According to r²SCAN, ordered Sc₀.₆Ga₀.₄N (I4̄m2) (-2.4% (001) biaxial strain) has a lattice constant a of 3.260 Å, a lattice parameter c of 24.42 Å, a ρ of 4.406 g cm⁻³, a mean NN distance of 2.026 Å, a minimum first-shell coordination distance d_min of N of 1.968 Å and a largest N–ligand distance in the first coordination shell of 2.087 Å.